Calculated properties

compound, space group, functional, computed band gap [eV]
K3Ca2TaO6, C2/m, HSE06 hybrid DFT, 5.7
LiLa2PdO6, P21/c, HSE06 hybrid DFT, 0.4
Li5Mn3Cr2O10, P-1, HSE06 hybrid DFT, 2.8
K2CoBr6, R-3m, r2SCAN+U+rVV10, 0.0